Calculations on AlCoO₃ (space group R3̄) with DFT (r2SCAN) yield a rigidity modulus of 158 GPa and a Young's modulus (Y) of 396 GPa. Calculations on BiYSr₄Se₄ (space group I4/m) with r2SCANh yield a volume of 31.1 Å^3/atom. With DFT (r2SCAN), we obtain for Ir₈Ba₇LiF₄₈ (space group P1) an enthalpy of formation of -2.64 eV atom⁻¹. Calculations on a (1 1 2) slab of Cu₂SiSe₃ (space group Imm2) with DFT (r2SCAN) yield a surface energy per unit area of 0.37 J/m². Calculations on Pt₄CaO₅ (space group I4/m) with r2SCAN+rVV10 yield a density of 10.69 g/cc, an energy relative to competing phases of 682 meV/atom, a crystal binding energy relative to isolated atoms of 4.57 eV atom⁻¹ and a N(EF) of 0.43 per eV per atom. With DFT (r2SCAN), we obtain for a neutral missing O atom (VO) in TiZrPb₂O₆ (space group P4mm) (O-rich regime) a ΔEf of 5.35 eV. Calculations on Ti₆O₇ (space group R3̄) with DFT (r2SCAN) (remark: the magnetic order is undecided) yield a net spin moment of 0.00 Bohr magnetons per atom. Calculations on the (120) surface of orthorhombic BeSiN2 (space group Pna21) with DFT (r2SCAN) yield an ionization potential of 5.74 eV. Calculations on Cu3B2O6 (space group P-1) with r2SCAN+U+rVV10 yield a density of 4.69 g/cc and an energy relative to competing phases of 68 meV/atom. Calculations on IrAgO₃ (space group Pmma) with DFT (r2SCAN) (remark: the magnetic order is undecided) yield a net spin moment of 0.05 Bohr magnetons per atom. Calculations on a (1 0 0) slab of BeAgNaSiS₄ (space group I4̄) with DFT (r2SCAN) yield a surface energy per unit area of 0.46 J/m². With DFT (r2SCAN), we obtain for LiSc4Zn3 (space group I4/mmm) an enthalpy of formation of -0.28 eV atom⁻¹. With hybrid DFT (HSE06), we obtain for SnRbBr₃ (space group Pnma) a volume of 37.8 Å^3/atom. With r2SCAN+rVV10, we obtain for Mg3Cd3Zn2S8 (space group R3m) a net spin moment of 0.00 Bohr magnetons per atom. With hybrid DFT (HSE06), we obtain for Cu4Ga3BTe8 (space group C2) a theoretical band gap Eg of 1.50 eV. With r2SCAN+rVV10, we obtain for a (1 2 3) slab of kesterite SnCdCu₂S₄ (remark: may be polar) a surface energy per unit area of 0.66 J/m². With r2SCAN+U, we obtain for Ba₄Cu₃O₉C (space group Imm2) a density of 5.97 g/cc. With DFT (r2SCAN), we obtain for a (2 0 3̄) slab of W₅TaTi₄N₁₀ (space group Cm) a surface energy per unit area of 2.86 J/m². Calculations on Na₃As (space group P6₃cm) with G0W0@r2SCAN yield a theoretical direct–fundamental quasiparticle gap difference (G₀W₀, electron–hole interaction neglected) of 0.00 eV. With DFT (r2SCAN), we obtain for Pt3InSn5 (space group Imm2) a compression modulus of 106 GPa. With DFT (r2SCAN), we obtain for NdTmO2Te (space group I4mm) a rigidity modulus of 32 GPa and a Young's modulus (Y) of 86 GPa. With DFT (r2SCAN), we obtain for RuOF₂ (space group Cmmm) a rigidity modulus of 37 GPa and a Young's modulus (Y) of 94 GPa. Calculations on Fe₃As (space group Cmcm) with DFT (r2SCAN) yield a theoretical band gap Eg of 0.00 eV. With DFT (r2SCAN), we obtain for Ti₃Zn₂O₈ (space group Cmc2₁) a compression modulus of 159 GPa.